NNb3 (Pnma) was studied in DFT (LDA), where its net moment equals 0.00 μB/atom.
YZr2N2 (Immm) was studied in DFT-r2SCAN, where its net moment equals 0.00 μB/atom.
Within DFT-r2SCAN, Sc5Te3 (Pnma) is found to have a net moment of 0.00 μB/atom.
C2IrV4 (Cmcm) was studied in DFT-r2SCAN, where its net moment equals 0.00 μB/atom.
ClK3O (Pnma) was studied in r²SCAN+rVV10, where its net moment equals 0.00 μB/atom.
CuS3Ta (Pnma) was studied in r²SCAN+rVV10, where its net moment equals 0.00 μB/atom.
Within DFT-HSE06, CaO6SnTi2 (Pmc21) is found to have a net moment of 0.00 μB/atom.
GeSb2Se4 (R-3m) was studied in r²SCAN+D4, where its net moment equals 0.00 μB/atom.